Computed values

Within HSE06 hybrid DFT, the Al_Si–Se_Si pair in diamond cubic Si in Fd-3m, No. 227 (lowest formation energy configuration for each q) is found to have a lowest principal value of the force dipole tensor at defect charge q = +1, Fermi level at the top of the valence band (positive when it dilates the crystal) of 4.9 eV, a middle principal elastic dipole moment at charge +1, Fermi level at VBM (sign convention: positive expands the crystal) of 6.1 eV and a P_max(q = +1, EF = E_VBM), largest eigenvalue of the elastic dipole tensor (positive = expansion) of 6.1 eV.
the gas-phase dissociative ionization e⁻ + GeCl3(NHMe) → GeCl2(NHMe)⁺ + Cl + 2 e⁻ was studied in CCSD(T)//ωB97X-D3(BJ) (remark: not checked against measurements), where its Eth (thermochemical, 0 K) equals 11.30 eV.
the reaction Ni(iPr-amd)2* → Ni(iPr-amd)* + iPr-amd* on Al/Ni-terminated NiAl(110) precovered with 21.9 Ni per nm² (1.64 nm² cell, iPr-amd: N,N'-diisopropylacetamidinate) was studied in optB88-vdW//rev-vdW-DF2 (remark: the same calculation in rev-vdW-DF2 missed its lab check on clean surfaces' barriers; the barrier may be far too high, as the path may not begin at the reactant's lowest pose; the surface itself rearranges; the program warned about an electronic state; the clean surface was searched harder than the layer; it binds differently on the clean surface), where its coverage-induced shift of the transition-state energy from its clean-surface value, both relative to the gas phase equals -2.09 eV.
An ordered monolayer of the carboxylic acid C11H5F17O2 (R-COOH → RCOO* + ½ H2, R = 1H,1H,2H,2H-perfluorodecyl) on bare Ti(0001) (3.37 molecules per nm², 1 per cell) was studied in rev-vdW-DF2 (remark: this kind of calculation missed its lab check; r2SCAN+rVV10's magnetism here may be an artefact; a carboxylate has bent over, and binds through its carbon too; without spin, though the layer may be magnetic), where its monolayer thickness (top atom of the uncoated surface to top atom of the molecules, excluding H) equals 13.7 Å.
The reaction O-H* + Ti(OiPr)4 → O-Ti(OiPr)3* + iPrOH (first ligand exchange) on hydroxylated m-ZrO2(-111) surface bearing 2.3 terminal and 2.3 bridging OH plus 2.3 H2O per nm² (1.33 nm² supercell) was studied in ωB97M-V//r²SCAN+rVV10 (remark: r2SCAN+rVV10 missed its lab check on barriers; the path ends above the lowest product, and the step's own rise may be far lower), where its overall kinetic barrier for reaction and desorption (largest cumulative climb between any state and a later one) equals 1.72 eV.
Within rev-vdW-DF2, a bilayer of α-In2Se3-type Ga2Te3 (fourfold side down) on α-In2Se3-type Ga2Te3 (fourfold side up) in AcBbA CbBaC stacking (sites lettered from the bottom, anions in capitals) (remark: not checked against measurements; rough, as the gap is nearly or fully closed; a layer's own planes slip at some shifts, so it may keep its form only by symmetry; sensitive to the choice of valence shells) is found to have an energy relative to AcBbA BaAcB stacking of -9.77 meV per unit cell and a d_int (distance between the layers' facing atomic planes) of 3.325 Å.
Within PBEsol on HSE06 geometries, the point defect Mn_Ge in argutite (GeO2) (charge 0, spin 3/2, about D2h symmetry) is found to have a total germanium spin population of 0.03 electrons, a total manganese spin population of 2.67 electrons and a total oxygen spin population of 0.30 electrons.
the sodium adatom on graphene was studied in transition-state theory on r²SCAN+rVV10 (remark: this method missed its lab check on barriers; only a scale, as the barrier is under 3 kT), where its per-path rate constant for hopping in the lowest-barrier direction at 250 °C equals 7e+11 s⁻¹ and its per-path rate constant for hopping in the lowest-barrier direction at 400 °C equals 1.2e+12 s⁻¹.
Within r2SCAN meta-GGA, Sn_i migration in ZrC in Fm-3m, No. 225 is found to have a net Bader charge of the Sn atom in the transition state of 0.72 e, a magnetic moment of Sn at the transition state of 0 μ_B, a V_rel (saddle point) of 30.4 Å³, a nearest tin-carbon distance at the transition state of 2.00 Å and a nearest tin-zirconium distance at the transition state of 2.39 Å.
Within HSE06 hybrid DFT, the N_O–N_O pair in ZrSiO4 in I41/amd, No. 141 (charge -1, spin 1/2, about C1 symmetry, nucleus: O with 1 Si at 1.62 Å and 2 Zr at 2.21 to 2.24 Å, 2.87 Å from the atom with the most spin) (remark: this charge is never the stable one; the sign means little, as η is near 1) is found to have a ¹⁷O quadrupolar coupling constant CQ of 2.59 MHz and a η_EFG of 0.93.
Within HSE06-D3(BJ)//r²SCAN+rVV10, the etch reaction CdF2(s) + pyridine(g) → CdF2(py)(g) (py = pyridine) of crystalline CdF2 in Fm-3m (remark: only r2SCAN+rVV10 has a lab check's verdict) is found to have a ΔE_rxn per atom removed (overall reaction) of 2.01 eV.
An In atom (bonded to 5 O and 1 H; to 6 O without the defect; 1.93 Å from the defect) at an O vacancy holding two H (charge 0; as two H on metals; the missing O was bonded to 4 In; nearest metals In at 2.2 Å, In at 2.2 Å, In at 2.2 Å, In at 2.4 Å and In at 3.7 Å) in indium gallium oxide (amorphous, 3 In per 1 Ga) was studied in HSE06 on r²SCAN geometries (remark: such values missed their lab check, which had only other elements; a learned potential made the glass), where its C_Q(¹¹⁵In) equals 129 MHz.
diffusion of the pair of substitutional Cl and a vacancy on Al sites along the Σ5 (310)[001] symmetric tilt grain boundary in θ-CuAl2 was studied in r2SCAN meta-GGA (remark: not checked against measurements), where its defect segregation energy, E_seg, from the CuAl2 bulk to the boundary (negative for attraction) equals -1.60 eV.
Within r2SCAN meta-GGA, the point defect N_O in HfZrO4 in Pc, No. 7 (O site, CN = 2 Hf + 2 Zr, ⟨d⟩ = 2.19 Å, M = 0 μB (q = +5) and 1 μB (q = +4), metastable geometry for q = +5) (remark: it has rearranged away from the named sites; one charge is never the lowest (negative U); an unsure charge correction; one charge would lose its carrier to a band; a lower structure may be missing; the host also self-traps holes; from an extrapolated curve; such barriers missed their lab check, and real ones can be far lower) is found to have a nonradiative hole capture barrier in the Marcus approximation, charge state +4 before capture of 0.46 eV.
An In atom (with a share of the trapped electrons; neighbours O at 2.11, 2.15, 2.17 and 2.32 Å; nearest metal Ga at 2.62 Å; 2.23 Å from the defect) at an O vacancy (charge 0; the missing O was bonded to 2 In and 2 Ga; nearest metals Ga at 1.0 Å, Ga at 2.2 Å, In at 2.2 Å, In at 2.8 Å and Ga at 3.2 Å) in indium gallium oxide (amorphous, 1 In per 5 Ga) was studied in LAK ΔSCF on r²SCAN geometries (remark: not checked against measurements; a learned potential made the glass), where its In 3d core-level shift (CLS) from the mean In binding energy in the pristine film equals -0.60 eV.
Cu on Y's site in cubic Y2O3 in Ia-3 (charge +2, spin 1, on the Y site with 6 O at a mean 2.28 Å, about C1 symmetry, nucleus: O with 1 Cu at 1.88 Å and 3 Y at 2.29 to 2.40 Å, 3.05 Å from the atom with the most spin) was studied in r²SCAN on HSE06 geometries (remark: a lower, rearranged state exists), where its ¹⁷O quadrupolar coupling constant CQ equals -7.00 MHz and its spin density integrated over the atom's Voronoi cell equals 0.025 electrons.
Within harmonic transition-state theory on RPBE//rev-vdW-DF2, the dissociation of MoOCl4* into MoCl4* and O* on the Si-terminated Mo3Si(110) surface precovered with 8.9 Si atoms/nm² (supercell area of 1.35 nm²) (remark: the surface itself rearranges; only an estimate, as no saddle converged; may be too fast, as any rise to the separated fragments isn't counted) is found to have a log10 of the reactive sticking probability at 300 °C of -5.5.
Within r2SCAN meta-GGA, a regular Ga-O bond near the interface of amorphous SiO2 on β-Ga2O3(-201) (0.0 Å into the β-Ga2O3 from interface 1, total charge 0, reaction: Ga-O + HF → Ga-F + H-O) (remark: one path at one site in one model; a route with other bond changes is lower; may include a change elsewhere in the stack; not checked against measurements) is found to have a saddle-point energy relative to the neutral site and HF at infinite separation of 1.14 eV.
Within HSE06 hybrid DFT, a regular Si-Si bond with added 2 F near the interface of SiO2 on Si0.75Ge0.25(001) strained to Si (within Si0.75Ge0.25, 1.5 Å from interface no. 1) (remark: one site in one model; its depth differs with its charge) is found to have a net magnetic moment (spin only) in charge state 0 of 0.00 μ_B.
the reaction MoH2(EtCp)2* → MoH2(EtCp)* + (EtCp)* on Mo(110) precovered with 1.7 (EtCp) per nm² (1.75 nm² cell) was studied in rev-vdW-DF2 (remark: this method missed its lab check on clean surfaces' barriers; only an estimate, as no saddle converged), where its Ea,app (from the gas-phase reactant) equals -3.20 eV and its coverage-induced shift of the transition-state energy from its clean-surface value, both relative to the gas phase equals 1.21 eV.
Within HSE06 on r²SCAN geometries, a Ga atom (with a share of the trapped electrons; neighbours O at 1.91, 1.93 and 1.94 Å; nearest metal Ga at 2.52 Å; 1.52 Å from the defect) at an O vacancy (charge 0; the missing O was bonded to 2 Ga and 1 Zn; nearest metals Ga at 1.5 Å, Ga at 1.6 Å, Zn at 2.7 Å, Ga at 3.0 Å and Ga at 3.5 Å) in amorphous In-Ga-Zn oxide (In:Ga:Zn = 1:4:1) (remark: such values missed their lab check; a learned potential made the glass) is found to have a C_Q(⁷¹Ga) of 36.1 MHz and a quadrupolar asymmetry of 0.31.
Within r²SCAN-D4/SMD//B3LYP-D4 with no outer waters, the aqueous conversion of [In(C3H2O4)3]³⁻ (octahedral, singlet, ligand bound by 6 carboxyl O) to [In(C3H2O4)3(H2O)]³⁻ (octahedral, singlet, ligand bound by 5 carboxyl O) (balanced by liquid water; ligand, in any protonation state: malonate) (remark: not checked against measurements) is found to have a ΔG⦵ at 25 °C of 25.1 kJ mol⁻¹.
Hf/Pt(100) (single adatom) was studied in r²SCAN+rVV10, where its adatom–Pt bond length (shortest) at the lowest-barrier diffusion transition state equals 2.35 Å, its saddle-point height over the outermost atom of the clean surface, lowest-energy hopping path equals 1.75 Å, its Bader charge at the saddle point for the most favorable hop equals 1.60 e and its magnitude of the adatom's Hirshfeld magnetic moment (spin only) at the easiest hop's transition state equals 0.00 μ_B.
Within ωB97M-V/SMD//B3LYP-D4, the aqueous cleavage of the Si-N bond of Si(OSi(OH)3)(OH)2-NHSiH3 (a cluster model of nitride with silica on it) by two HF (3 further explicit waters, etchant at 1 mol/L, its parts already together, associative path) (remark: this method missed its lab check; ωB97M-V's Si-N barriers are far below those from measured etch rates) is found to have a gas-phase electronic component of the free-energy barrier at 25 °C of -40.7 kJ mol⁻¹, a solvation part of ΔG_act (continuum model, T = 25 °C) of -7.4 kJ mol⁻¹, a zero-point energy contribution to the Gibbs free energy of activation at 25 °C of 16.6 kJ mol⁻¹, a thermal enthalpy contribution to the Gibbs free energy of activation at 25 °C of -3.3 kJ mol⁻¹ and a −TΔ‡S (25 °C) of 64.6 kJ mol⁻¹.